Relaxed structures from a DFT study of an O vacancy near the interface of amorphous Al2O3 on SnO(001)

They can include metastable forms and reference structures, such as a clean host or a free molecule. Learned potentials proposed many of the starting structures, and made any amorphous part.

A reaction's end (Al50H2O122Sn48), relaxed in r2SCAN+rVV10:
222
Lattice="10.7281 0 0 0 10.7281 0 0 0 28.4067" pbc="T T T"
Sn 9.95 4.726 1.642
Sn 7.14 7.363 1.648
Sn 1.752 2.01 1.71
Sn 7.083 1.951 1.671
Sn 4.529 4.598 1.671
Sn 9.693 10.107 1.655
Sn 1.82 7.42 1.842
Sn 4.289 9.969 1.876
O 8.548 3.362 2.694
O 5.653 0.569 2.845
O 0.297 0.731 2.826
O 5.91 5.932 2.812
O 3.224 5.997 2.806
O 8.593 6.049 2.784
O 5.703 8.607 2.85
O 0.339 8.789 2.8
O 8.323 0.699 2.948
O 5.862 3.249 2.931
O 3.184 3.311 2.898
O 0.493 3.413 2.923
O 0.558 6.104 2.916
O 8.393 8.735 2.868
O 2.959 0.638 2.973
O 3.017 8.657 3.155
Sn 7.25 4.647 3.939
Sn 9.767 2.059 3.98
Sn 1.861 4.679 4.029
Sn 9.8 7.406 3.979
Sn 7.051 10.02 4.022
Sn 4.438 1.966 4.053
Sn 4.512 7.246 4.052
Sn 1.591 10.091 4.08
Sn 1.753 1.926 6.517
Sn 7.125 1.897 6.504
Sn 4.56 4.554 6.505
Sn 9.931 4.632 6.502
Sn 1.791 7.295 6.514
Sn 7.158 7.282 6.515
Sn 4.353 9.909 6.519
Sn 9.708 9.993 6.519
O 5.696 0.519 7.599
O 0.325 0.615 7.631
O 3.196 3.227 7.638
O 8.568 3.269 7.576
O 3.219 5.91 7.597
O 8.585 5.957 7.637
O 5.715 8.569 7.633
O 0.349 8.654 7.598
O 3.008 0.543 7.687
O 8.369 0.595 7.742
O 5.88 3.205 7.73
O 0.512 3.298 7.712
O 5.907 5.89 7.68
O 0.549 5.975 7.719
O 8.4 8.642 7.728
O 3.043 8.585 7.769
Sn 4.447 1.857 8.798
Sn 9.791 1.939 8.81
Sn 1.887 4.599 8.796
Sn 7.258 4.575 8.785
Sn 4.477 7.222 8.802
Sn 9.838 7.305 8.809
Sn 1.665 9.961 8.809
Sn 7.029 9.961 8.833
Sn 4.599 4.532 11.183
Sn 9.96 4.487 11.239
Sn 1.796 1.794 11.251
Sn 7.11 7.171 11.292
Sn 1.834 7.259 11.275
Sn 9.659 9.963 11.297
Sn 7.057 1.888 11.399
Sn 4.329 9.843 11.382
O 0.307 0.534 12.336
O 3.344 3.169 12.298
O 3.24 5.872 12.286
O 0.621 3.189 12.437
O 8.675 3.161 12.372
O 5.911 5.753 12.45
O 8.597 5.842 12.353
O 0.572 5.889 12.434
O 5.705 8.465 12.45
O 0.305 8.566 12.37
O 5.662 0.412 12.493
O 2.984 0.519 12.566
O 8.341 0.473 12.59
O 3.002 8.538 12.636
O 8.388 8.496 12.551
Sn 9.833 7.169 13.363
Sn 1.986 4.485 13.486
Sn 4.465 1.856 13.63
Sn 9.869 1.853 13.626
Sn 7.189 4.362 13.571
Sn 4.449 7.127 13.663
Sn 7.026 9.838 13.669
Sn 1.624 9.926 13.669
O 10.508 4.569 15.606
H 7.116 1.574 15.824
H 6.457 1.922 15.896
Al 10.419 6.534 15.87
O 1.531 6.27 16.037
O 3.11 8.812 16.395
Al 1.397 4.544 16.515
O 0.125 8.206 16.649
O 8.965 6.062 16.909
Al 1.905 7.728 16.935
O 2.619 3.485 16.995
Al 9.561 4.391 17.092
O 8.908 0.058 17.3
O 0.591 1.612 17.3
O 8.673 2.98 17.588
Al 9.892 9.301 17.626
Al 3.892 9.796 17.566
O 5.841 4.038 17.662
Al 2.218 2.01 17.791
O 3.428 0.717 17.87
Al 9.728 1.527 17.88
O 0.317 4.716 18.039
O 8.333 8.546 17.956
O 5.675 9.413 17.967
Al 7.354 10.223 18.178
Al 6.995 2.979 18.375
Al 8.38 6.852 18.374
O 4.386 6.697 18.474
O 1.746 7.113 18.635
O 6.731 1.24 18.707
O 6.78 6.64 18.91
Al 5.763 5.143 19.013
Al 5.556 7.909 18.965
O 3.069 9.329 19.083
O 10.726 9.436 19.2
Al 0.518 5.922 19.356
O 9.611 1.242 19.599
O 9.476 6.187 19.581
O 2.226 1.953 19.658
Al 3.254 6.168 19.68
Al 3.034 0.286 19.808
O 7.106 4.082 19.803
Al 1.598 8.584 19.918
O 7.699 10.117 19.964
O 1.911 5.019 20.176
O 4.588 5.154 20.423
Al 9.555 10.084 20.446
Al 6.445 0.785 20.469
O 4.578 0.589 20.648
O 5.696 8.403 20.696
Al 2.111 3.313 20.794
O 0.56 7.283 20.768
O 3.007 7.366 21.02
Al 9.998 2.033 21.074
O 1.904 10.008 21.076
O 8.956 8.473 21.305
O 6.257 2.302 21.427
Al 9.426 6.687 21.358
Al 7.241 9.007 21.529
O 0.591 3.063 21.59
Al 7.26 3.891 21.574
O 10.071 0.407 21.832
O 3.574 3.175 21.794
O 8.862 3.155 21.828
O 7.875 5.81 21.893
Al 4.468 7.93 21.903
Al 4.633 1.798 21.965
Al 1.494 6.439 22.073
O 6.868 10.683 22.102
Al 4.351 4.849 22.217
O 10.591 5.594 22.348
O 4.994 6.5 22.726
Al 2.103 9.494 22.737
Al 10.12 3.912 22.929
O 2.637 5.294 22.89
O 6.025 4.33 23.01
O 3.864 9.222 22.957
Al 6.736 6.345 23.143
O 6.916 8.239 23.093
O 1.496 7.858 23.223
Al 10.508 0.579 23.545
Al 7.392 0.61 23.616
O 4.393 1.081 23.554
O 1.373 10.623 23.842
O 10.502 2.301 23.925
O 7.297 2.269 24.124
O 8.955 10.68 24.127
O 9.119 4.403 24.342
Al 4.671 9.978 24.355
O 4.002 3.674 24.643
Al 2.66 4.827 24.623
Al 5.869 3.354 24.675
O 7.15 6.624 24.849
O 6.419 10.398 24.823
Al 1.448 7.45 24.932
Al 6.937 8.437 24.9
Al 3.739 1.831 25.094
O 1.075 4.301 25.19
O 5.139 8.402 25.251
Al 8.392 2.983 25.428
O 2.89 6.439 25.402
O 10.672 6.724 25.461
Al 0.493 2.544 25.574
O 3.605 10.611 25.633
O 2.101 1.837 25.702
Al 10.09 5.028 25.701
Al 1.689 0.002 25.813
O 1.427 8.913 25.813
O 5.299 2.034 25.888
O 6.986 4.021 25.904
Al 9.099 10.595 25.916
O 10.696 0.589 25.971
O 8.472 8.858 26.028
Al 4.321 7.203 26.293
Al 6.323 0.739 26.428
O 8.027 1.183 26.423
Al 7.066 5.705 26.352
O 9.859 3.322 26.452
Al 9.594 7.549 26.674
O 8.774 5.971 26.863
O 5.543 6.215 26.992
O 3.424 8.235 27.428
Al 3.887 9.99 27.394
Al 1.601 8.683 27.603
O 5.531 10.497 27.589
O 2.132 10.404 27.692
O 10.677 8.151 27.891

A reaction's end (Al50H2O122Sn48), relaxed in r2SCAN+rVV10:
222
Lattice="10.7281 0 0 0 10.7281 0 0 0 28.4067" pbc="T T T"
Sn 9.937 4.701 1.65
Sn 7.097 1.928 1.679
Sn 1.764 2.013 1.717
Sn 4.519 4.604 1.679
Sn 7.141 7.34 1.657
Sn 9.708 10.087 1.663
Sn 1.821 7.423 1.844
Sn 4.307 9.975 1.877
O 8.547 3.328 2.719
O 0.322 0.719 2.822
O 5.897 5.925 2.83
O 3.214 6.01 2.822
O 8.581 6.014 2.802
O 5.715 8.601 2.846
O 0.349 8.779 2.822
O 5.676 0.559 2.864
O 5.858 3.241 2.91
O 3.182 3.327 2.917
O 0.49 3.402 2.929
O 0.548 6.095 2.898
O 8.406 8.701 2.869
O 2.985 0.653 2.979
O 8.346 0.666 2.955
O 3.029 8.671 3.149
Sn 7.239 4.625 3.949
Sn 9.782 2.034 3.989
Sn 1.849 4.683 4.035
Sn 9.803 7.381 3.985
Sn 7.067 9.996 4.028
Sn 4.449 1.971 4.059
Sn 4.513 7.253 4.058
Sn 1.612 10.092 4.085
Sn 1.781 1.936 6.518
Sn 7.148 1.866 6.51
Sn 4.529 4.578 6.516
Sn 9.904 4.594 6.503
Sn 7.158 7.246 6.505
Sn 1.795 7.302 6.524
Sn 4.389 9.934 6.519
Sn 9.75 9.954 6.521
O 5.74 0.519 7.636
O 0.383 0.589 7.612
O 8.556 3.217 7.614
O 3.19 5.945 7.64
O 5.746 8.57 7.604
O 8.42 0.536 7.738
O 3.059 0.585 7.7
O 5.868 3.207 7.681
O 0.499 3.276 7.703
O 3.183 3.261 7.668
O 5.88 5.893 7.69
O 8.554 5.899 7.654
O 0.511 5.962 7.68
O 0.378 8.639 7.653
O 3.067 8.631 7.749
O 8.435 8.575 7.707
Sn 4.468 1.885 8.803
Sn 9.828 1.9 8.805
Sn 1.853 4.609 8.813
Sn 7.224 4.552 8.787
Sn 4.485 7.25 8.818
Sn 9.837 7.261 8.81
Sn 7.068 9.91 8.821
Sn 1.708 9.974 8.814
Sn 4.581 4.535 11.201
Sn 7.188 1.746 11.261
Sn 1.809 1.79 11.299
Sn 9.917 4.454 11.287
Sn 1.895 7.227 11.306
Sn 9.723 9.918 11.304
Sn 7.122 7.148 11.358
Sn 4.382 9.888 11.425
H 5.923 3.162 11.578
O 0.33 0.53 12.355
O 3.414 3.146 12.438
O 0.596 5.86 12.425
O 3.253 5.875 12.393
O 8.653 5.865 12.351
O 0.361 8.552 12.381
O 2.991 0.463 12.538
O 5.724 0.589 12.534
O 8.47 3.149 12.472
O 0.564 3.172 12.488
O 5.956 5.666 12.533
O 5.748 8.519 12.523
O 8.41 0.419 12.576
O 8.422 8.484 12.592
O 3.056 8.527 12.66
Sn 9.887 7.167 13.373
Sn 1.99 4.465 13.536
Sn 9.835 1.833 13.652
Sn 4.467 7.143 13.729
Sn 1.657 9.911 13.683
Sn 7.069 9.878 13.702
Sn 4.393 1.776 13.847
H 5.926 3.107 13.778
Sn 7.3 4.522 13.822
O 10.512 4.577 15.614
Al 10.429 6.54 15.879
O 1.538 6.272 16.051
O 3.114 8.814 16.391
Al 1.395 4.546 16.53
O 0.132 8.215 16.652
O 8.97 6.077 16.913
Al 1.91 7.735 16.942
O 2.627 3.508 17.032
Al 9.552 4.4 17.088
O 8.908 0.065 17.289
O 0.584 1.643 17.289
O 8.651 2.984 17.555
O 5.838 4.06 17.641
Al 9.892 9.31 17.621
Al 3.889 9.808 17.559
Al 2.21 2.023 17.799
O 3.413 0.724 17.876
Al 9.718 1.54 17.862
O 8.331 8.557 17.95
O 0.303 4.716 18.048
O 5.67 9.422 17.959
Al 7.352 10.231 18.162
Al 6.982 2.992 18.356
Al 8.377 6.865 18.373
O 4.381 6.703 18.468
O 1.742 7.117 18.638
O 6.721 1.25 18.678
O 6.773 6.654 18.902
Al 5.755 5.158 18.999
Al 5.547 7.921 18.959
O 3.066 9.332 19.077
O 10.724 9.449 19.196
Al 0.51 5.928 19.358
O 9.601 1.262 19.584
O 9.469 6.2 19.582
O 2.214 1.957 19.663
Al 3.248 6.174 19.676
Al 3.028 0.291 19.802
O 7.1 4.093 19.785
Al 1.595 8.591 19.916
O 7.692 10.134 19.951
O 1.905 5.028 20.179
O 4.584 5.162 20.415
Al 9.548 10.098 20.435
Al 6.44 0.797 20.45
O 4.575 0.597 20.637
O 5.689 8.414 20.689
Al 2.106 3.321 20.794
O 0.554 7.295 20.767
O 3.004 7.374 21.016
Al 9.992 2.048 21.06
O 1.903 10.015 21.071
O 8.948 8.488 21.295
O 6.253 2.313 21.407
Al 9.422 6.701 21.355
Al 7.234 9.02 21.521
O 0.584 3.075 21.588
Al 7.254 3.903 21.558
O 10.067 0.422 21.817
O 3.571 3.183 21.788
O 8.856 3.169 21.817
O 7.869 5.822 21.884
Al 4.465 7.939 21.897
Al 4.632 1.806 21.954
Al 1.49 6.447 22.068
O 6.865 10.697 22.09
Al 4.348 4.857 22.21
O 10.585 5.605 22.343
O 4.99 6.508 22.719
Al 2.1 9.502 22.732
Al 10.114 3.922 22.92
O 2.634 5.302 22.886
O 6.021 4.337 22.998
O 3.861 9.231 22.951
Al 6.733 6.355 23.134
O 6.911 8.251 23.085
O 1.495 7.867 23.218
Al 10.505 0.591 23.531
O 4.393 1.09 23.545
Al 7.392 0.619 23.606
O 1.368 10.633 23.834
O 10.495 2.31 23.92
O 7.295 2.278 24.114
O 8.955 10.688 24.116
O 9.116 4.414 24.335
Al 4.67 9.987 24.348
O 4.001 3.683 24.636
Al 2.658 4.835 24.618
Al 5.868 3.362 24.665
O 7.149 6.634 24.841
O 6.419 10.406 24.814
Al 1.448 7.459 24.927
Al 6.936 8.447 24.893
Al 3.737 1.841 25.085
O 1.073 4.309 25.185
O 5.138 8.412 25.245
Al 8.391 2.992 25.418
O 2.889 6.447 25.398
O 10.671 6.732 25.453
Al 0.49 2.553 25.567
O 3.604 10.621 25.625
O 2.099 1.846 25.692
Al 10.088 5.037 25.693
Al 1.687 0.012 25.806
O 1.428 8.923 25.807
O 5.298 2.043 25.878
O 6.985 4.03 25.894
Al 9.099 10.605 25.905
O 10.695 0.598 25.969
O 8.473 8.867 26.02
Al 7.066 5.714 26.343
Al 4.321 7.212 26.288
Al 6.323 0.749 26.418
O 8.026 1.193 26.412
O 9.856 3.331 26.444
Al 9.594 7.558 26.667
O 8.773 5.98 26.855
O 5.544 6.224 26.984
O 3.425 8.245 27.424
Al 3.888 10 27.386
Al 1.604 8.692 27.598
O 5.532 10.506 27.579
O 2.134 10.413 27.687
O 10.682 8.153 27.884

A reaction's end (Al50H2O122Sn48), relaxed in r2SCAN+rVV10:
222
Lattice="10.7281 0 0 0 10.7281 0 0 0 28.4067" pbc="T T T"
Sn 9.952 4.725 1.642
Sn 7.144 7.374 1.647
Sn 1.748 2.008 1.71
Sn 7.08 1.962 1.671
Sn 4.531 4.608 1.671
Sn 9.692 10.106 1.656
Sn 1.824 7.418 1.842
Sn 4.288 9.979 1.875
O 8.547 3.367 2.697
O 5.649 0.583 2.844
O 0.293 0.725 2.828
O 5.915 5.946 2.81
O 3.23 6.001 2.812
O 8.599 6.055 2.778
O 5.707 8.621 2.848
O 0.342 8.784 2.797
O 8.319 0.704 2.942
O 3.183 3.314 2.889
O 5.861 3.263 2.932
O 0.491 3.407 2.926
O 0.564 6.099 2.914
O 8.396 8.74 2.876
O 2.955 0.642 2.976
O 3.02 8.661 3.152
Sn 7.252 4.658 3.938
Sn 9.764 2.059 3.981
Sn 1.863 4.677 4.029
Sn 9.804 7.405 3.979
Sn 7.049 10.03 4.021
Sn 4.435 1.976 4.052
Sn 4.517 7.256 4.052
Sn 1.591 10.089 4.08
Sn 1.749 1.924 6.516
Sn 7.121 1.913 6.502
Sn 4.562 4.568 6.504
Sn 9.934 4.632 6.501
Sn 1.797 7.292 6.514
Sn 7.163 7.298 6.513
Sn 4.352 9.923 6.518
Sn 9.708 9.992 6.517
O 5.69 0.541 7.598
O 0.321 0.607 7.633
O 3.193 3.232 7.625
O 8.566 3.278 7.581
O 3.226 5.916 7.608
O 8.591 5.966 7.629
O 0.353 8.646 7.591
O 5.72 8.59 7.63
O 3.004 0.549 7.692
O 8.364 0.603 7.731
O 5.878 3.227 7.732
O 0.509 3.289 7.714
O 5.913 5.912 7.677
O 0.556 5.966 7.717
O 8.404 8.65 7.736
O 3.047 8.591 7.764
Sn 4.442 1.873 8.796
Sn 9.789 1.939 8.807
Sn 1.89 4.596 8.798
Sn 7.26 4.593 8.783
Sn 4.484 7.236 8.804
Sn 9.844 7.304 8.807
Sn 1.664 9.958 8.808
Sn 7.028 9.976 8.829
Sn 4.625 4.528 11.204
Sn 9.96 4.486 11.236
Sn 1.788 1.792 11.256
Sn 1.847 7.247 11.272
Sn 7.117 7.207 11.288
Sn 9.66 9.957 11.293
Sn 7.056 1.908 11.378
Sn 4.327 9.873 11.378
O 0.301 0.522 12.342
O 3.327 3.166 12.291
O 8.604 5.849 12.339
O 3.249 5.871 12.306
O 0.608 3.18 12.441
O 8.663 3.167 12.371
O 0.578 5.878 12.432
O 5.709 8.52 12.442
O 0.31 8.553 12.357
O 5.655 0.47 12.487
O 5.92 5.816 12.452
O 2.975 0.522 12.585
O 8.334 0.481 12.564
O 3.006 8.544 12.618
O 8.393 8.505 12.567
Sn 9.839 7.167 13.36
Sn 1.984 4.484 13.487
Sn 4.441 1.87 13.638
Sn 9.859 1.853 13.622
Sn 7.188 4.396 13.561
Sn 4.458 7.152 13.658
Sn 1.617 9.913 13.666
Sn 7.023 9.871 13.663
O 10.507 4.571 15.606
H 7.097 1.617 15.82
H 6.454 1.993 15.899
Al 10.42 6.535 15.869
O 1.532 6.272 16.035
O 3.108 8.817 16.396
Al 1.398 4.546 16.512
O 0.124 8.208 16.648
O 8.965 6.065 16.908
Al 1.905 7.731 16.933
O 2.619 3.487 16.995
Al 9.562 4.394 17.092
O 8.907 0.061 17.298
O 0.591 1.614 17.298
O 8.674 2.984 17.59
Al 9.892 9.304 17.624
Al 3.892 9.799 17.566
O 5.842 4.042 17.661
Al 2.217 2.013 17.791
O 3.428 0.721 17.871
Al 9.728 1.53 17.878
O 0.319 4.719 18.037
O 8.333 8.549 17.954
O 5.674 9.416 17.966
Al 7.354 10.226 18.176
Al 6.996 2.982 18.374
Al 8.381 6.856 18.372
O 4.387 6.7 18.473
O 1.746 7.117 18.634
O 6.731 1.243 18.705
O 6.78 6.644 18.909
Al 5.763 5.147 19.012
Al 5.556 7.913 18.965
O 3.07 9.332 19.084
O 10.726 9.44 19.198
Al 0.518 5.926 19.354
O 9.61 1.246 19.598
O 9.476 6.191 19.579
O 2.225 1.957 19.658
Al 3.254 6.172 19.68
Al 3.034 0.29 19.807
O 7.106 4.087 19.801
Al 1.598 8.588 19.917
O 7.699 10.121 19.963
O 1.912 5.023 20.175
O 4.588 5.158 20.422
Al 9.555 10.089 20.444
Al 6.445 0.789 20.467
O 4.578 0.593 20.647
O 5.696 8.407 20.695
Al 2.112 3.317 20.794
O 0.56 7.287 20.766
O 3.008 7.37 21.02
Al 9.998 2.037 21.072
O 1.903 10.011 21.075
O 8.956 8.478 21.303
O 6.257 2.306 21.425
Al 9.427 6.691 21.356
Al 7.242 9.012 21.528
O 0.591 3.067 21.59
Al 7.26 3.896 21.572
O 10.071 0.412 21.83
O 3.575 3.179 21.793
O 8.862 3.159 21.826
O 7.875 5.815 21.892
Al 4.469 7.934 21.902
Al 4.633 1.803 21.963
Al 1.494 6.443 22.071
O 6.869 10.687 22.101
Al 4.352 4.853 22.216
O 10.591 5.598 22.346
O 4.994 6.504 22.725
Al 2.103 9.498 22.736
Al 10.12 3.917 22.927
O 2.637 5.298 22.89
O 6.025 4.334 23.008
O 3.864 9.226 22.956
Al 6.737 6.349 23.141
O 6.917 8.244 23.092
O 1.496 7.863 23.222
Al 10.508 0.584 23.543
Al 7.393 0.614 23.615
O 4.394 1.085 23.553
O 1.373 10.627 23.841
O 10.502 2.305 23.925
O 7.297 2.273 24.123
O 8.956 10.684 24.125
O 9.12 4.408 24.341
Al 4.672 9.982 24.354
O 4.003 3.679 24.642
Al 2.66 4.831 24.622
Al 5.87 3.358 24.673
O 7.151 6.629 24.848
O 6.42 10.402 24.822
Al 1.449 7.454 24.93
Al 6.938 8.442 24.899
Al 3.739 1.836 25.093
O 1.076 4.305 25.19
O 5.139 8.406 25.249
Al 8.393 2.988 25.426
O 2.891 6.443 25.402
O 10.673 6.728 25.459
Al 0.494 2.548 25.573
O 3.606 10.615 25.632
O 2.102 1.841 25.7
Al 10.091 5.033 25.699
Al 1.689 0.006 25.811
O 1.428 8.918 25.811
O 5.3 2.039 25.886
O 6.987 4.026 25.902
Al 9.1 10.6 25.915
O 10.697 0.593 25.971
O 8.473 8.862 26.027
Al 4.322 7.208 26.292
Al 6.324 0.744 26.427
O 8.028 1.188 26.421
Al 7.067 5.71 26.351
O 9.859 3.326 26.45
Al 9.595 7.553 26.673
O 8.775 5.975 26.862
O 5.545 6.22 26.991
O 3.426 8.24 27.428
Al 3.888 9.995 27.393
Al 1.603 8.687 27.602
O 5.532 10.501 27.588
O 2.133 10.408 27.69
O 10.68 8.153 27.89

A reaction's end (Al50H2O122Sn48), relaxed in r2SCAN+rVV10:
222
Lattice="10.7281 0 0 0 10.7281 0 0 0 28.4067" pbc="T T T"
Sn 9.938 4.706 1.65
Sn 7.099 1.933 1.678
Sn 1.766 2.018 1.716
Sn 4.52 4.609 1.679
Sn 7.143 7.344 1.656
Sn 9.71 10.092 1.663
Sn 1.823 7.428 1.845
Sn 4.309 9.98 1.876
O 8.548 3.333 2.718
O 0.324 0.724 2.822
O 5.899 5.93 2.829
O 3.216 6.015 2.823
O 8.583 6.018 2.802
O 5.717 8.606 2.845
O 0.352 8.784 2.823
O 5.678 0.565 2.863
O 5.859 3.246 2.909
O 3.183 3.332 2.916
O 0.491 3.407 2.929
O 0.549 6.099 2.897
O 8.408 8.705 2.869
O 2.987 0.658 2.978
O 8.348 0.67 2.954
O 3.031 8.676 3.149
Sn 7.24 4.63 3.948
Sn 9.783 2.039 3.989
Sn 1.85 4.687 4.035
Sn 9.805 7.386 3.985
Sn 7.069 10 4.027
Sn 4.451 1.976 4.058
Sn 4.515 7.258 4.058
Sn 1.614 10.098 4.085
Sn 1.782 1.942 6.518
Sn 7.15 1.872 6.51
Sn 4.531 4.584 6.516
Sn 9.905 4.599 6.502
Sn 1.797 7.308 6.524
Sn 7.16 7.252 6.505
Sn 4.391 9.94 6.518
Sn 9.752 9.959 6.52
O 5.742 0.525 7.636
O 0.385 0.594 7.612
O 8.558 3.222 7.614
O 3.192 5.951 7.64
O 5.749 8.576 7.604
O 8.422 0.542 7.736
O 3.061 0.591 7.699
O 5.87 3.213 7.68
O 0.5 3.281 7.703
O 3.185 3.267 7.667
O 5.882 5.899 7.69
O 8.556 5.904 7.653
O 0.513 5.967 7.678
O 0.381 8.644 7.652
O 3.069 8.637 7.748
O 8.438 8.58 7.706
Sn 4.47 1.891 8.802
Sn 9.83 1.905 8.804
Sn 1.855 4.615 8.813
Sn 7.226 4.558 8.787
Sn 4.487 7.257 8.817
Sn 9.839 7.266 8.809
Sn 7.07 9.915 8.82
Sn 1.71 9.98 8.813
Sn 4.582 4.543 11.2
Sn 1.81 1.797 11.298
Sn 7.189 1.753 11.26
Sn 9.919 4.46 11.286
Sn 1.897 7.234 11.305
Sn 9.725 9.923 11.303
Sn 7.124 7.155 11.357
Sn 4.383 9.896 11.424
H 5.924 3.169 11.577
O 8.656 5.871 12.349
O 0.332 0.535 12.354
O 3.415 3.153 12.436
O 0.598 5.865 12.424
O 3.256 5.882 12.392
O 0.363 8.557 12.382
O 2.992 0.47 12.538
O 5.726 0.597 12.533
O 0.565 3.178 12.488
O 8.471 3.155 12.47
O 5.958 5.674 12.532
O 5.75 8.527 12.522
O 8.411 0.425 12.574
O 8.424 8.49 12.593
O 3.058 8.534 12.66
Sn 9.888 7.172 13.372
Sn 1.992 4.471 13.535
Sn 9.837 1.839 13.65
Sn 4.469 7.15 13.728
Sn 1.659 9.918 13.683
Sn 7.07 9.885 13.701
Sn 4.395 1.784 13.846
H 5.928 3.114 13.777
Sn 7.302 4.529 13.819
O 10.512 4.577 15.613
Al 10.429 6.54 15.878
O 1.538 6.272 16.05
O 3.114 8.813 16.39
Al 1.396 4.546 16.529
O 0.132 8.215 16.651
O 8.97 6.077 16.912
Al 1.91 7.734 16.941
O 2.626 3.506 17.03
Al 9.552 4.399 17.087
O 8.908 0.064 17.288
O 0.584 1.642 17.288
O 8.651 2.984 17.554
O 5.838 4.059 17.641
Al 9.892 9.309 17.621
Al 3.889 9.807 17.559
Al 2.21 2.022 17.798
O 3.413 0.723 17.876
Al 9.718 1.54 17.862
O 8.331 8.556 17.949
O 0.303 4.715 18.047
O 5.67 9.421 17.958
Al 7.352 10.23 18.161
Al 6.982 2.991 18.356
Al 8.377 6.864 18.373
O 4.38 6.703 18.468
O 1.742 7.117 18.638
O 6.721 1.249 18.678
O 6.773 6.653 18.901
Al 5.755 5.157 18.998
Al 5.547 7.92 18.958
O 3.066 9.331 19.076
O 10.724 9.449 19.195
Al 0.51 5.927 19.357
O 9.6 1.262 19.583
O 9.469 6.2 19.581
O 2.213 1.956 19.662
Al 3.248 6.174 19.675
Al 3.028 0.29 19.802
O 7.099 4.093 19.785
Al 1.594 8.59 19.916
O 7.692 10.133 19.95
O 1.905 5.028 20.179
Al 6.439 0.796 20.45
O 4.584 5.161 20.414
Al 9.547 10.097 20.435
O 4.575 0.596 20.636
O 5.689 8.414 20.688
Al 2.106 3.321 20.793
O 0.554 7.295 20.767
O 3.004 7.373 21.016
Al 9.992 2.048 21.059
O 1.902 10.014 21.071
O 8.948 8.488 21.295
O 6.253 2.313 21.407
Al 9.422 6.7 21.355
Al 7.234 9.02 21.521
O 0.584 3.074 21.587
Al 7.254 3.903 21.558
O 10.066 0.422 21.816
O 3.571 3.182 21.788
O 8.856 3.168 21.816
O 7.869 5.822 21.883
Al 4.464 7.938 21.897
Al 4.632 1.806 21.954
Al 1.49 6.446 22.068
O 6.865 10.696 22.09
Al 4.348 4.856 22.209
O 10.585 5.605 22.342
O 4.99 6.507 22.719
Al 2.1 9.502 22.732
Al 10.114 3.922 22.92
O 2.634 5.302 22.885
O 6.021 4.337 22.998
O 3.861 9.23 22.951
Al 6.732 6.354 23.134
O 6.911 8.25 23.085
O 1.495 7.866 23.218
Al 10.505 0.59 23.53
O 4.393 1.089 23.545
Al 7.391 0.618 23.605
O 1.368 10.632 23.833
O 10.495 2.309 23.919
O 7.295 2.277 24.113
O 8.955 10.687 24.115
O 9.116 4.413 24.334
Al 4.67 9.986 24.347
O 4.001 3.683 24.635
Al 2.658 4.835 24.617
Al 5.867 3.362 24.664
O 7.149 6.634 24.84
O 6.418 10.406 24.813
Al 1.448 7.459 24.927
Al 6.936 8.446 24.892
Al 3.737 1.84 25.084
O 1.073 4.309 25.184
O 5.138 8.411 25.244
Al 8.391 2.991 25.417
O 2.889 6.447 25.398
O 10.671 6.732 25.452
Al 0.49 2.552 25.567
O 3.604 10.62 25.625
O 2.099 1.845 25.692
Al 10.088 5.037 25.693
Al 1.687 0.011 25.806
O 1.427 8.922 25.807
O 5.298 2.042 25.878
O 6.984 4.029 25.893
Al 9.098 10.604 25.905
O 10.695 0.598 25.968
O 8.473 8.867 26.02
Al 7.066 5.713 26.343
Al 4.321 7.212 26.288
Al 6.322 0.748 26.418
O 8.026 1.192 26.411
O 9.856 3.33 26.443
Al 9.594 7.557 26.666
O 8.773 5.979 26.854
O 5.544 6.224 26.983
O 3.426 8.245 27.424
Al 3.888 10 27.386
Al 1.603 8.692 27.598
O 5.532 10.505 27.578
O 2.134 10.413 27.687
O 10.682 8.152 27.884
